DFT results

| crystal | case | functional | remark | result |
|---|---|---|---|---|
| reaction SiH3N(CH3)2* → N(CH3)2* + SiH3* on Si-terminated C54-TiSi2(111) precovered with 3.9 (Cp) per nm² | 1.82 nm² cell | RPBE//rev-vdW-DF2 | the layer has a lower arrangement that the search missed; the surface itself rearranges; the layer rearranges into a higher form than its reference, and a lower one may exist; getting through the layer probably has a higher barrier | E$_a$,app (from the gas-phase reactant) 2.13 eV |
| a-Al$_2$O$_3$ between two TaN(001) contacts | Ta atom (bonded to 6 N at 2.13 to 2.30 Å; 4.4 Å into the electrode from the electrode's outer plane) in a stack | r²SCAN ΔSCF | atoms' shifts narrowly missed their lab check; one small model of the interface; the stack has a lower, rebuilt form | Ta 4f core-level shift relative to the free TaF$_5$ molecule (solid BE from E$_F$, molecular BE from E$_{vac}$) -11.81 eV; Ta 4f binding energy shift relative to the average peak position in the electrode interior -0.04 eV |